Q: What does r2SCAN give for Ni5Co2Sn [I4/mmm] (at 2.5 GPa)?
A: The calculated band-gap energy is 0.00 eV.

Task: estimate the r2SCAN result for tetragonal Sb4 Zr3 [I4/mmm, tetragonal].
Answer: calculated band-gap energy 0.00 eV

Task: estimate the HSE06+D3(BJ) result for GeF4 [C2/c].
Answer: calculated band-gap energy 8.35 eV

Q: What does PBEsol give for tetragonal ordered Hf0.5Zr0.5In3 [P4/nmm, tetragonal]?
A: The calculated band-gap energy is 0.00 eV.

Q: What does HSE06 give for trigonal Ni3 Pt2 Sn4 [P3m1, trigonal]?
A: The calculated band-gap energy is 0.00 eV.

Task: estimate the HSE06 result for monoclinic C16 Co3 Cr1 N1 O14 [P2_1/m, monoclinic].
Answer: calculated band-gap energy 2.83 eV

Q: What does r²SCAN0 give for rhombohedral Ir1 O6 Sc3 [R-3, rhombohedral] (+1% biaxial strain in the (0001) plane)?
A: The calculated band-gap energy is 4.93 eV.

Q: What does HSE06+D3 give for triclinic C4H8N2O2Se [P-1, triclinic] (-1.5% uniaxial strain along [010])?
A: The calculated band-gap energy is 3.36 eV.